Calculated properties

crystal  space group  system  theory  remark  result
otherwise H-covered InN(0001)  -  reaction N2H4(g) + CH3* → N2H3* + CH4(g) (exchange with a surface group; the molecule's H atom bonds to the surface group's C atom, and the rest of the molecule stays on the surface) at a surface In atom, H on three top atoms in four, a neighbouring In bears H, 1.30 nm² cell  r²SCAN+rVV10  not checked against measurements  reactant adsorption energy (negative if bound) -1.68 eV; ΔE_rxn from the separated reactants to the adsorbed products, prior to desorption -0.76 eV
hydroxylated α-Al2O3(0001) surface with 15.3 bridging OH groups per nm²  -  band of the Hf-O stretch of O bonded to two Al and Hf (mixed with the Al-O stretch of O bonded to two Al and Hf; one mode per cell) at the reacting site before the step O-H* + O-HfCl3* → (O)2HfCl2* + HCl (earlier: HfCl4 binds at O-H and loses Cl as HCl), 1.4 nm² supercell  rev-vdW-DF2  -  average length of the bonds undergoing the stretching vibration 1.990 Å
bare In0.5Ga0.5As(110)  -  etch step (*As)2(*AsBr)InBr → the surface without it + InBr(g) (InBr leaving; once the site has reacted with 1 Br2), 1.46 nm² cell  r²SCAN+rVV10  it's only for a move to another site; the alloy is an ordered stand-in; the saddle may be that of another motion  Bader charge of the reacting In atom at the transition state 0.75 e
O vacancy with added N near the interface of nitrided SiO2 on the polar faces of 4H-SiC  -  interface 1, 4H-SiC(0001) (Si face) against nitrided a-SiO2, site 0.9 Å into the SiO2  HISS  one site in one model; its rebonding leaves an atom further out short of a bond; not checked against measurements  nitrogen binding energy (positive when bound, relative to the free atom) for a charge-conserving reaction at q = +1 4.96 eV; energy released on capture of an isolated nitrogen atom from vacuum (EF − EV = 0 in 4H-SiC) 4.16 eV
ligand dissociation step Al(CH3CH(CH2)CH3)(CH2CHCH2)_ads → Al(CH3CH(CH2)CH3)_ads + CH2CHCH2_ads on the Al-terminated Ni2Al3(10-11) slab  -  -  harmonic transition-state theory on r²SCAN+rVV10//rev-vdW-DF2  the same calculation in rev-vdW-DF2 missed its lab check on barriers; the saddle has no imaginary mode on a rigid slab; the barrier may be too low, as DFT didn't follow the whole path  200 °C forward rate constant, log10(k/s⁻¹) 10.0; 300 °C forward rate constant, log10(k/s⁻¹) 10.4; 400 °C forward rate constant, log10(k/s⁻¹) 10.7; log10 of the reverse rate coefficient in s⁻¹ per surface site at 300 °C, for unit coverages of the reacting species 5.3
complex formation in aqueous solution according to [Ag(C2H8N2)(H2O)2]⁺ + C2H8N2 ⇄ [Ag(C2H8N2)2]⁺ + 2 H2O  -  ligand, in any protonation state: ethylenediamine  LC-ωPBE-D3(BJ)/SMD//B3LYP-D4 with no outer waters  the same calculation in ωB97M-V/SMD missed its lab check; the method's mean absolute error on like measurements is 10.4 log units  lg K for complex formation at 25 °C 8.3
CH3NCH2 on Co/Si-terminated CoSi(100) in the presence of preadsorbed silicon (12.8 × 10¹⁴ atoms/cm²)  -  1.17 nm² surface supercell  rev-vdW-DF2  -  total net Bader charge summed over the adsorbate atoms -1.35 e; work-function difference between the surface with and without the adsorbate -0.32 eV; wavenumber of the stiffest harmonic adsorbate mode 2984 cm⁻¹
gaseous V(NCO)4  -  name: tetrakis(isocyanato)vanadium  binary-encounter-Bethe (BEB) theory on Hartree-Fock orbitals with an ωB97M-V threshold  not checked against measurements; its ionization threshold is unsure  rate coefficient for ionization by electron impact (Maxwell–Boltzmann distribution, k_BT_e = 2 eV) 1.6e-16 m³/s; rate coefficient for ionization by electron impact (Maxwell–Boltzmann distribution, k_BT_e = 3 eV) 1.6e-15 m³/s; rate coefficient for ionization by electron impact (Maxwell–Boltzmann distribution, k_BT_e = 5 eV) 1.3e-14 m³/s; rate coefficient for ionization by electron impact (Maxwell–Boltzmann distribution, k_BT_e = 10 eV) 8.9e-14 m³/s
GaAs (F-43m) with Sc on 3.12% of the Ga sites (6.9×10²⁰ cm⁻³)  -  periodic array of neutral dopants, at the undoped r2SCAN lattice, no spin-orbit coupling  HSE06 on r²SCAN geometries  not checked against measurements  conduction band velocity renormalization v/v_undoped at the nominal Fermi level for one electron per dopant (corrected for Brillouin-zone folding) 0.89; conduction-band unfolding weight at the nominal Fermi energy for one electron per impurity 86 %; proportion of conduction-band wavefunction weight on Sc sites at EF assuming one electron per dopant 5.2 %; conduction-band character from the original atom on the dopant site before substitution, at the one-electron-per-dopant Fermi level 1.9 %
Pd2Si  P-62m  interstitial C, most stable site, C next to 2 Si and 3 Pd, C taken from CH4 with release of H2  r²SCAN  not checked against measurements  energy of solution ΔE_sol (ZPE not included) 3.85 eV; ZPE-corrected solution energy 3.27 eV
ordered Hf0.5Zr0.5O2  Pc, No. 7  complex formed by an oxygen vacancy defect and yttrium on the zirconium site, at an O site coordinated by 1 Hf and 2 Zr (mean distance 2.11 Å), magnetic moment 1 μB in charge state -2 and 0 μB in charge state -3  HISS  one charge is never the lowest (negative U); the pair isn't bound at some charges; such barriers missed their lab check, and real ones can be far lower  ΔEb for electron capture, q = -2 (classical, from potential energy curves along the configuration coordinate) 0.06 eV; electron capture barrier from Marcus theory (initial charge state -2) 0.06 eV
bare copper (111) substrate  -  band of the bend of CH bonded to two C (mixed with the bend of CH bonded to two C and Ru; bend of CH bonded to two C and Cu; one mode per cell) at the reacting site after the step RuCp2 → Ru(C5H5)* + C5H5*, 0.9 nm² supercell  r²SCAN+rVV10  not checked against measurements; the product may have lower forms  out-of-plane IR intensity per cell 0.4 km/mol
N penetration into W(100)  -  N areal density 1.2 nm⁻², from the energetically preferred site in the top 2.15 Å to that 2.15–4.3 Å below the surface  RPBE on rescaled rev-vdW-DF2 geometries  the same calculation in rev-vdW-DF2 missed its lab check  overall barrier height excluding zero-point energy 1.31 eV
bare ruthenium (0001) substrate  -  band of the twist of CH2 bonded to C and three Ru (one mode per cell) at the reacting site before the step ZnEt* → Zn* + Et* (earlier: ZnEt2 dissociates at its bond to Et), 1.0 nm² supercell  GGA-PBEsol  such values missed their lab check in r2SCAN+rVV10  harm. freq. 1380 cm⁻¹
clean Si-Co-Si trilayer-terminated CoSi2(111)  -  P atom (bonded to 3 Cl, and to Co of the surface) of intact adsorbed PCl3, θ = 0.91 nm⁻²  r²SCAN ΔSCF on r²SCAN+rVV10 geometries  its lab check passed, but had no case like this; at best metastable, as a reacted form is lower  P 2p3/2 BE (vs. EF, one-point calibration to experiment) 132.28 eV
adsorbed Ti(CH3)Cl3 on Al-terminated Al3Ti(110) carrying 17.1 pre-adsorbed H per nm²  -  1.4 nm² surface supercell  r²SCAN+rVV10//rev-vdW-DF2  the same calculation in rev-vdW-DF2 missed its lab check on clean surfaces; the search may have missed a lower arrangement of the layer; it binds differently on the clean surface  change in E_ads with respect to the pristine surface (positive = less strongly bound) 1.25 eV
the transition state of the gas-phase protolysis SiH2ClOCH3 + CH3OH → SiH2(OCH3)2 + HCl  -  singlet path  ωB97X-D3(BJ)  -  length of the developing hydrogen–chlorine bond 1.85 Å; Mayer bond order of the developing hydrogen–chlorine bond 0.28
Sn at the Ir(111)‖3C-SiC(111) coincidence interface, SiC being Si-terminated  -  interfacial solute density of one atom per 0.77 nm², 4:3 surface cells in coincidence at 30°, SiC side strained by 1.9% and 1.9%  r²SCAN  not checked against measurements; an idealized interface, with no sites tried inside the SiC; the conductor would break within itself first  E_seg,FS (solute, bulk Ir substitutional site to Ir fracture surface, negative if bound) -2.03 eV
rhombohedral LaAlO3  R-3c  B on O's site  DD-RSH-CAM  r2SCAN misplaces the host's 4f levels; the host's gap may be too wide  triple acceptor level (2-/3-) above Ev 5.51 eV; triple acceptor level (2-/3-) below Ec 0.91 eV
monoclinic ZrO2  P21/c  F on O's site next to interstitial F, charge -1, spin 1/2, on the O site with 3 Zr at a mean 2.09 Å, about C1 symmetry, nucleus: Zr with 7 O at 2.05 to 2.21 Å, 4.08 Å from the atom with the most spin  PBEsol on HSE06 geometries  hardly checked against measurements for such a metal; much of the isotropic part may be the PAW potential's error; the isotropic part is numerically unsure by about 3 MHz; the orbital term is left out, and may be large; the isotropic part lacks core polarization  ⁹¹Zr Fermi contact term A_iso -4.76 MHz
palladium monosilicide  Pnma, No. 62  Cl at a vacancy of Si near Si on Pd's site  r²SCAN + defect scattering theory  not checked against measurements; less reliable, as a host atom has left its site  isotropic average of the dilute-limit defect resistivity per at.% 47.1 μΩ cm per at.%; dρ_0,a/dc (c → 0) 36.6 μΩ cm per at.%; dilute-limit defect resistivity per at.% for current along b 49.8 μΩ cm per at.%; dilute-limit defect resistivity per at.% for current along c 55.0 μΩ cm per at.%
iridium  Fm-3m, No. 225  unsupported 3.11-nm-thick nanosheet with (111) faces, made, 14-atomic-layer slab, ordered F adsorption on the top side at a coverage of 7.8 × 10¹⁴ atoms/cm², conduction along [10-1] at 300 K  RPBE on rescaled r²SCAN geometries  not checked against measurements  ballistic conductance normalised to width 59.3 G₀/nm; ballistic conductance per unit area 1.46 ×10¹⁵ S/m²; ballistic conductance per area normalized to the bulk value 0.734; ratio of electrical conductivity to that of the bulk for a common constant relaxation time 0.549; ballistic conductance normalised by that of the bare film for the same transport direction 0.850
ordered In0.25Al0.75P  P-43m, No. 215  platinum on the aluminum site, ordered alloy, at the chemical-potential limit that minimizes the defect formation energy, μ_Pt = -1.34 eV and μ_Al = -0.98 eV referenced to the elements  r²SCAN with HSE06 band edges  not checked against measurements  energy of formation for net charge +2 with the electron chemical potential at the VBM 1.88 eV; energy of formation for net charge +1 with the electron chemical potential at the VBM 1.99 eV; energy of formation for net charge 0 with the electron chemical potential at the VBM 2.77 eV; energy of formation for net charge -1 with the electron chemical potential at the VBM 4.12 eV; energy of formation for net charge -2 with the electron chemical potential at the VBM 6.11 eV; energy of formation for net charge -3 with the electron chemical potential at the VBM 8.72 eV
monoclinic hafnium oxide  -  bromine on the oxygen site, charge +2, spin 1/2, on the O site with 3 Hf at a mean 2.08 Å, about C1 symmetry, nucleus: O with 3 Hf at 2.09 to 2.16 Å, 4.42 Å from the atom with the most spin  HSE  this charge is never the stable one  site-projected net spin of p character (PAW sphere) 0.020 electrons